Simulation summary

Al4NSb3 (space group Cmmm); LDA (remark: doubtful: it relaxed to a cell whose proportions differ from the given one's by over 8%); volume: 18.6 Å³/atom
TiAsCl (space group #156); TASK; calculated smallest direct gap: 1.252 eV
ordered W0.75Mo0.25Si2 (space group #10), [001] axis strained by +2.4%, remaining dimensions unchanged; PBEsol; mean distance to the nearest neighbour: 2.599 Å; shortest distance from W to its first shell of neighbours: 2.610 Å; longest distance from W to its first shell of neighbours: 2.671 Å
Nb3WO8 (space group #12), -2.25% isotropic strain within the (001) plane; PBEsol; calculated band gap: 0.00 eV
VRuO4 (space group #65), +1% isotropic strain within the (001) plane; PBE; lattice constant a: 6.645 Å; lattice constant b: 6.741 Å; lattice constant c: 2.771 Å; density: 5.781 g/cm³; mean distance to the nearest neighbour: 1.931 Å; shortest distance from V to its first shell of neighbours: 1.912 Å
GeBiGaSe4 (space group I-4m2), at 3 GPa; PBE; calculated band gap: 0.00 eV
GaNbO4 (gallium niobate) (space group #12), (010) plane strained biaxially by +1.5%, remaining dimensions unchanged; PBEsol; mean distance to the nearest neighbour: 1.896 Å; shortest distance from O to its first shell of neighbours: 1.806 Å; longest distance from O to its first shell of neighbours: 2.206 Å
CaSn3O4, 2D sheet, in the PbSn3O4 lattice; PBE (remark: doubtful); ionization energy: 5.20 eV